First-principles data

compound  system  theory  remark  result
Co(acac)3 adsorbed on Co/Si-terminated CoSi(100) precovered with 1.3 acac per nm²  1.56 nm² cell, acac: acetylacetonate  rev-vdW-DF2  -  net Bader charge of the adsorbate -0.03 e; change in work function due to adsorption -0.21 eV; wavenumber of the stiffest harmonic adsorbate mode 3115 cm⁻¹
Ni(dmap)2 adsorbed on Ni/Si-terminated NiSi(111) precovered with 1.3 dmap per nm²  1.54 nm² cell, dmap: 1-dimethylamino-2-propoxide  rev-vdW-DF2  -  net Bader charge of the adsorbate -1.68 e; change in work function due to adsorption 0.13 eV; wavenumber of the stiffest harmonic adsorbate mode 3080 cm⁻¹
CH3CH2I adsorbed on Ir(111) precovered with 4.8 I per nm²  1.03 nm² cell  rev-vdW-DF2  -  net Bader charge of the adsorbate 0.22 e; change in work function due to adsorption -0.27 eV; wavenumber of the stiffest harmonic adsorbate mode 3055 cm⁻¹
Mo(CO)6 adsorbed on a free monolayer of WS2  coverage 0.72 per nm², intact  r2SCAN+rVV10  -  net Bader charge of the adsorbate -0.02 e; shift in the local vacuum level above the surface upon adsorption -0.03 eV
Ru(acac)3 adsorbed on Ru(10-15) precovered with 5.9 CO per nm²  1.69 nm² cell, acac: acetylacetonate  rev-vdW-DF2  -  net Bader charge of the adsorbate -0.82 e; change in work function due to adsorption -2.39 eV; wavenumber of the stiffest harmonic adsorbate mode 3123 cm⁻¹
MoF6 on the unhydroxylated clean wz-ZnO(10-10) surface  0.75 intact molecules per nm²  r2SCAN+rVV10  at best metastable, as a reacted form is lower in r2SCAN+rVV10; a bond of the surface opens  net Bader charge of the adsorbate -0.63 e; shift in the local vacuum level above the surface upon adsorption 0.67 eV
CF4 on the bare GaAs(110) surface  0.74 intact molecules per nm²  r2SCAN+rVV10  -  net Bader charge of the adsorbate -0.04 e; shift in the local vacuum level above the surface upon adsorption -0.10 eV
acetylacetone (enol) adsorbed on α-cristobalite SiO2(101) with 4.9 NH2 per nm²  0.61 intact molecules per nm²  r2SCAN+rVV10  the surface is metastable, as it has a lower form  net Bader charge of the adsorbate 0.01 e; shift in the local vacuum level above the surface upon adsorption -0.05 eV